Computed values

When Ca16Si3Sb2Te7 (space group P1) is calculated with r2SCAN+rVV10, the formation energy with respect to competing phases is 48 meV per atom.
When Sc6As5Te (space group C2/m) is calculated with DFT (r2SCAN), the shear modulus G is 60 GPa and the elastic modulus (E) is 146 GPa.
We ran DD-r2SCANH with spin-orbit coupling on Al2ZnSiN4 (space group Pc) and found that its theoretical energy band gap is 5.94 eV.
We ran r2SCAN+rVV10 on Zn2Ni3Ta2Cs4As7 (space group P1) and found that its magnetic moment is 0.00 μB/atom.
We ran DFT (r2SCAN) on InLu2Si2 (space group Pbam) and found that its magnetic moment is 0.00 μB/atom.
We ran DFT (r2SCAN) on Mn2Ni3Al5 (space group C2/m) and found that its calculated density is 5.60 g/cm3, its formation energy with respect to competing phases is 80 meV per atom, its energy of cohesion is 4.29 eV/atom and its Fermi-level density of states is 0.43 per eV per atom.
When diiron arsenide (11-20) (space group P-62m) is calculated with DFT (r2SCAN), the γ_surf is 0.65 J m⁻².
When Ti4ZrScZn12O7N11 (space group Pc) is calculated with hybrid DFT (HSE06), the theoretical smallest direct gap is 3.18 eV, the calculated density is 5.15 g/cm3 and the formation energy with respect to competing phases is 68 meV per atom.